Simulation summary

## In2AlGaS2TeSe (Pm)
PBEsol results
computed band gap: 1.0 eV

## GdRh2In (I4/mmm)
HSE06 results
computed band gap: 0.0 eV

## Hf3TaN (Pm-3m)
HSE06 results
computed band gap: 0.0 eV

## ZnHg2O3 (Cc)
PBEsol results
remark: doubtful
computed band gap: 0.4 eV

## B6PSb5 (P31m)
HSE06 results
computed band gap: 1.4 eV

## antiperovskite tetramanganese nitride, at 12 GPa
HSE06 results
computed band gap: 0.0 eV

## BGaLi2S4 (I-4)
mBJ results
computed band gap: 4.5 eV

## S5SbScSn2 (R3m)
r²SCAN+rVV10 results
computed band gap: 0.6 eV